When perovskite TiFeO3 (Pnma) is calculated with MACE-MPA-0 (machine-learned potential), the energy relative to the R-3 structure is 71.29 meV/atom.
We ran r²SCAN on cyclododecasulfur (sulfur) (remark: doubtful: it includes the strain energy of another functional's geometry) and found that its energy relative to the R-3 structure is -40.91 meV/atom.
When YScO3 (yttrium scandate) (R-3c) is calculated with TPSS (remark: doubtful: it includes the strain energy of another functional's geometry), the energy relative to the R-3 structure is 50.93 meV/atom.
When LiNbO3 (lithium niobate) (C2/m) is calculated with vdW-DF-cx, the energy relative to the R-3 structure is 44.24 meV/atom.
When Ba2LaSbO6 (Fm-3m) is calculated with PBE, the energy relative to the R-3 structure is 12.48 meV/atom.